Computed values

Calculations on Ba₅Rh₃ (P6₃/mcm) with r²SCAN yield an interband imaginary permittivity ε″ at 3 eV of 10 and an interband imaginary permittivity ε″ at 5 eV of 3.1. Calculations on SrIrSiO₆ (P312) with r²SCAN yield an enthalpy of formation of -2.1 eV per atom. Calculations on CaLa₄Ir₂ (Ima2) with r²SCAN yield a calculated band gap of 0.0 eV. Calculations on TiNb₂Si₆ (C222) with r²SCAN yield a Ti 3d PDOS per atom integrated over occupied states of 3.1, a centre of gravity of the occupied Ti 3d states with respect to the Fermi energy of -2.02 eV, a Nb 4d PDOS per atom integrated over occupied states of 4.6, a centre of gravity of the occupied Nb 4d states with respect to the Fermi energy of -2.81 eV, a Si 3p PDOS per atom integrated over occupied states of 2.7 and a centre of gravity of the occupied Si 3p states with respect to the Fermi energy of -4.09 eV. With r2SCAN+rVV10, we obtain for Na₆TlSb₄ (C2/c) a DOS at the Fermi level of 0.062 per eV per atom. Calculations on Y₂Cu₃ZnGa₄ (P4̄m2) with r²SCAN yield an avg. Bader charge (Y) of 1.72 e, an avg. Bader charge (Cu) of -0.64 e, an avg. Bader charge (Zn) of -0.20 e and an avg. Bader charge (Ga) of -0.32 e. Calculations on Y₃FeO₆ (Cmc2₁) with r2SCAN+U yield a hole effective mass along the c axis of 3.8 mₑ, an effective hole mass parallel to a of 9.5 mₑ and a m_h* along b of 26 mₑ. With r²SCAN, we obtain for NdRhGe₂ (Cmcm) a nearest-neighbour Rh–Ge distance of 2.39 Å and a nearest-neighbour Nd–Ge distance of 3.24 Å. With r2SCAN+rVV10, we obtain for CrSbS₄ (C2/m) a Sb quadrupolar coupling magnitude of 96.6 MHz and a frequency of the uppermost Sb NQR line of 28.7 MHz. Calculations on CsNpSe₂F (P2₁/m) with r2SCAN+rVV10 shifted to the HSE06 gap yield a n(589 nm) at 10° from the a axis of 2.02, a RI at 589 nm (26° from the c axis) of 2.29 and a refractive index n_b at 589 nm of 2.55. With r2SCAN+rVV10, we obtain for C₄H₆N₃NaO₆ (P2₁/c) a convex hull distance ΔE_hull of 153 meV per atom, a cohesive energy of 4.70 eV per atom and a crystal density of 1.80 g/cm3. With r²SCAN, we obtain for Y₃Ru₂Ga₃ (Cmcm) an interband imaginary permittivity ε″ at 0.5 eV of 60, an interband imaginary permittivity ε″ at 0.75 eV of 38, an interband imaginary permittivity ε″ at 1 eV of 32, an interband imaginary permittivity ε″ at 1.25 eV of 29, an interband imaginary permittivity ε″ at 1.5 eV of 28 and an interband imaginary permittivity ε″ at 2 eV of 21.